First-principles data

Within PBEsol, InRbCs₂F₆ (R3̄) is found to have a lowest zone-center optical phonon frequency (negative if imaginary) of 19.52 cm-1, a mean clamped-ion dielectric constant of 2.295, a directionally averaged long-wavelength refractive index of 1.515 and a ne − no of -0.001.
Sb3AlN3P (P3m1) was studied in LDA (remark: doubtful: it relaxed to a cell whose proportions differ from the given one's by over 8%), where its lowest zone-center optical phonon frequency (negative if imaginary) equals -37.74 cm-1.
magnetite (Fe3O4) (Fd-3m) (at 5 GPa) was studied in r²SCAN, where its lowest zone-center optical phonon frequency (negative if imaginary) equals 134.7 cm-1.
Ta₂Si (P3̄m1) (biaxial ε∥ = -3%, (101̄0) plane) was studied in PBEsol, where its lowest zone-center optical phonon frequency (negative if imaginary) equals 123.2 cm-1.
In₄Pt (Pm3̄m) was studied in PET-OMat-S (machine-learned potential), where its lowest zone-center optical phonon frequency (negative if imaginary) equals -31.30 cm-1.
NiAu2Sn2 (P-6m2) was studied in r²SCAN, where its lowest zone-center optical phonon frequency (negative if imaginary) equals 24.80 cm-1.
VAuBeO₄ (I4̄) was studied in r²SCAN+D3(BJ), where its lowest zone-center optical phonon frequency (negative if imaginary) equals -67.68 cm-1.
Within r²SCAN, Cu₃Mg₂S₄Te (R3m) (-1.5% [0001] uniaxial strain) is found to have a lowest zone-center optical phonon frequency (negative if imaginary) of 15.32 cm-1.
MgSc2B6 (P6/mmm) was studied in PBEsol, where its lowest zone-center optical phonon frequency (negative if imaginary) equals 271.1 cm-1, its phonon contribution to the basal-plane electrical resistivity at 300 K equals 24.80 μΩ cm, its phonon-limited electrical resistivity ρc at 300 K equals 7.946 μΩ cm, its λe-ph equals 0.301 and its electron mean free path at 300 K equals 12.50 nm.
Within PET-OMat-S (machine-learned potential), PtRu₂Nb (P4/mmm) (sheared by +3.38% between the [100] and [001] axes) is found to have a lowest zone-center optical phonon frequency (negative if imaginary) of 112.4 cm-1.
Within PBEsol, PtBa₃O₄ (I4/mmm) is found to have a lowest zone-center optical phonon frequency (negative if imaginary) of 12.15 cm-1, a mean clamped-ion dielectric constant of 5.668 and a directionally averaged long-wavelength refractive index of 2.381.
Within MACE-MPA-0+D3(BJ) (machine-learned potential), InTe (C2/m) is found to have a lowest zone-center optical phonon frequency (negative if imaginary) of 26.97 cm-1.